Simulation summary

trigonal Hf3S5Te (space group P31m, no. 157) / r2SCAN+D3(BJ) / enthalpy of formation: -1.73 eV per atom